Cs2AsBrCl6 [Fm-3m]; r2SCAN+rVV10; CBM effective mass: 0.21 m_e
hexagonal potassium octafluorotantalate [P6$_3$mc]; r2SCAN meta-GGA; m$_e$* (DOS): 43 m_e; effective density of states at the conduction band edge at 300 K: 7e+21 per cm³; energy separation between the two lowest conduction bands: 0.00 eV; hole effective mass m$_p$*: 4.9 m_e; hole DOS effective mass: 11 m_e; effective valence band density of states (300 K): 9.5e+20 per cm³
tetragonal ZnIrMg$_6$ [I4/mmm]; r2SCAN meta-GGA; minimum Mg–Ir interatomic distance: 2.73 Å; minimum Mg–Zn interatomic distance: 2.73 Å; d$_{NN}$(Mg–Mg): 3.04 Å
Tl2ZrI4Br2 [C2/m]; r2SCAN+rVV10; formation energy relative to the convex hull: 15 meV atom⁻¹; cohesion energy: 3.23 eV/atom; density ρ: 5.88 g/cc; DFT+SOC formation energy: -1.022 eV/atom
monoclinic SnVNi$_2$ [C2/m]; r2SCAN meta-GGA; minimum Ni–Sn interatomic distance: 2.59 Å; minimum Ni–V interatomic distance: 2.60 Å
monoclinic Cr$_{11}$K$_3$S$_{18}$ [C2/m]; r2SCAN meta-GGA; cell volume per atom: 18.9 Å³ per atom
triclinic C$_{22}$H$_{15}$Cl$_2$O$_6$P [P1]; r2SCAN+rVV10; bulk elastic modulus: 12 GPa
monoclinic CaSbO$_2$Br [P2$_1$/m]; r2SCAN meta-GGA; average net Bader charge per Ca atom: 1.60 e; average net Bader charge per Sb atom: 1.91 e; average net Bader charge per O atom: -1.36 e; average net Bader charge per Br atom: -0.79 e